First-principles data

formula, space group, method, magnetization M [μB/atom]
orthorhombic Rb2CdCoF6, "Cmmm, no. 65", PBE+U, 0.30
tetragonal NaEuGa6, "P4/mmm, no. 123", GGA-PBE, 0.86